Simulation summary

[r2SCAN with HSE06 band edges] rutile MgF2 (space group P42/mnm), vanadium (V, which isn't a vacancy) on Mg's site, with the pure elements as reservoirs (remark: not checked against measurements): defect formation enthalpy with the Fermi energy at midgap = 2.06 eV, ground-state defect charge for EF − EV = Eg/2 = 1 e
[HSE06] AlInP2 (space group P-4m2), H(i), with the pure elements as reservoirs (remark: a lower state may be missing; not checked against measurements): defect formation enthalpy with the Fermi energy at midgap = 1.26 eV, ground-state defect charge for EF − EV = Eg/2 = 1 e, formation energy (charge +1, Fermi level at VBM) = 0.13 eV, formation energy (charge -1, Fermi level at VBM) = 2.65 eV
[HSE06] rhombohedral Bi2Te3 (space group R-3m), Cd on Bi's site, with the pure elements as reservoirs (remark: not checked against measurements): defect formation enthalpy with the Fermi energy at midgap = -0.16 eV, ground-state defect charge for EF − EV = Eg/2 = -1 e, formation energy (charge -1, Fermi level at VBM) = 0.27 eV
[rev-vdW-DF2 with HSE06 band edges] Ge4SeS3 (space group P-1), Pd(Ge), an ordered alloy, on the 2i site with 2 S + 1 Se neighbours at a mean 2.48 Å, with the pure elements as reservoirs (remark: not checked against measurements): defect formation enthalpy with the Fermi energy at midgap = 0.69 eV, ground-state defect charge for EF − EV = Eg/2 = -2 e
[r2SCAN with HSE06 band edges] Al7InN8 (space group Cm), Ce(In), an ordered alloy, with the pure elements as reservoirs (remark: not checked against measurements): defect formation enthalpy with the Fermi energy at midgap = -1.06 eV, ground-state defect charge for EF − EV = Eg/2 = 1 e
[rev-vdW-DF2 with HSE06 band edges] cubic TiSrO3, Li(i), with the pure elements as reservoirs (remark: a lower state may be missing; not checked against measurements): defect formation enthalpy with the Fermi energy at midgap = -0.58 eV, ground-state defect charge for EF − EV = Eg/2 = 1 e
[HSE06] Al3GaP4 (space group P-43m), H(i), an ordered alloy, with the pure elements as reservoirs (remark: a lower state may be missing; not checked against measurements): defect formation enthalpy with the Fermi energy at midgap = 1.26 eV, ground-state defect charge for EF − EV = Eg/2 = 1 e, formation energy (charge +1, Fermi level at VBM) = 0.11 eV, formation energy (charge -1, Fermi level at VBM) = 2.83 eV
[HSE06] orthorhombic GeSe, Ag(i), with the pure elements as reservoirs (remark: a lower state may be missing; not checked against measurements): defect formation enthalpy with the Fermi energy at midgap = 1.12 eV, ground-state defect charge for EF − EV = Eg/2 = 1 e, formation energy (charge +1, Fermi level at VBM) = 0.43 eV, formation energy (charge -1, Fermi level at VBM) = 2.49 eV